When TlScSe2 (R-3m) is calculated with r²SCAN, the electronic permittivity by r2SCAN is 8.93.
We ran r²SCAN on Cs2GaTaSe4S (C2/m) and found that its electronic permittivity by r2SCAN is 4.04.
When Tl2In2SeS3 (C2/c) is calculated with r²SCAN, the electronic permittivity by r2SCAN is 6.79.
When Si2AsH4 (Fddd) is calculated with r²SCAN, the electronic permittivity by r2SCAN is 2.29.
When CaSnI4 (P2/m) is calculated with r²SCAN, the electronic permittivity by r2SCAN is 4.47.
When Ba4Lu2ScHO7I2 (I4mm) is calculated with r²SCAN, the electronic permittivity by r2SCAN is 4.05.
We ran r²SCAN on Os4ZnAl6Si (P2_1) and found that its electronic permittivity by r2SCAN is 18.78.
When α-Ga4GeO8 is calculated with r²SCAN, the electronic permittivity by r2SCAN is 3.62.
We ran r²SCAN on Pb2O3 (R-3) and found that its electronic permittivity by r2SCAN is 5.37.
When MgNiIn4Al4F30 (P-1) is calculated with r²SCAN, the electronic permittivity by r2SCAN is 2.31.
When SrF2 (Fm-3m) is measured, the electronic permittivity is 2.07 (fluorite). When strontiofluorite (SrF2) is calculated with r²SCAN, the electronic permittivity by r2SCAN is 2.16.
When Ca5Bi2I4 (P2/m) is calculated with r²SCAN, the electronic permittivity by r2SCAN is 5.59.